Calculated properties

[r²SCAN+U] rhombohedral nickel aluminum oxide (Ni₃AlO₆) (space group R3): largest site-resolved magnetic moment = 1.40 μB, net magnetization = 0.39 T, absolute spin polarisation at the Fermi level = 100 %, FM stabilisation energy against the most favourable competing order = 14 meV per magnetic atom